Calculated properties

compound	case	theory	remark	C_Q(¹⁷O) [MHz]
amorphous phase of In-Ga-Zn-O with 2:1:3 cation stoichiometry	O atom (bonded to 1 In, 1 Ga and 1 Zn at 1.86 to 2.15 Å), quenched sample no. 6, free of defects	HSE06 on r2SCAN geometries	such values missed their lab check; a learned potential made the glass	5.24
amorphous phase of In-Ga-Zn-O with 3:2:1 cation stoichiometry	O atom (bonded to 2 In and 1 Ga at 1.84 to 2.10 Å), quenched sample no. 4, free of defects	HSE06 on r2SCAN geometries	such values missed their lab check; a learned potential made the glass; the sign means little, as η is near 1	4.69